Computed values

According to r2SCAN+rVV10, the (10-14) surface of BaHfAs2 (barium hafnium arsenide) [R-3m] has a WF of 3.5 eV.

According to r2SCAN+U, a neutral vacancy on the O sublattice in Rb16PbTi15O40 (rubidium lead titanium oxide) [Cm] (O-rich) has a defect formation enthalpy ΔHf of 0.6 eV.

At the r2SCAN level, the (010) surface of W-Pt compound WPt2 [Cmcm] shows a WF of 5.2 eV.

According to r2SCAN, PdAsSe [P213] has a bulk elastic modulus of 104 GPa.

According to r2SCAN+U+rVV10, the (100) surface of SnWO4 (tin tungsten oxide) [P213] has a surface energy of 0.5 J/m².

According to r2SCAN+rVV10, the (10-11) surface of LaOs2B2 (lanthanum osmium boride) [P6222] has a surface energy of 2.0 J/m².

At the r2SCAN+rVV10 level, Hg2Mo3I8 (mercury molybdenum iodide) [P-1] shows a D_calc of 6.13 g/cm^3 and a cohesive energy Ec of 2.78 eV/atom.

At the r2SCAN+rVV10 level, Cd7I12 (cadmium iodide) [P2/m] shows a shear modulus of 8 GPa and a Young's modulus E of 20 GPa.